Computed values

H2Mn2O3 (P-3m1) was studied in sX-LDA (remark: not the ground state), where its mean electron effective mass equals 0.36 electron masses.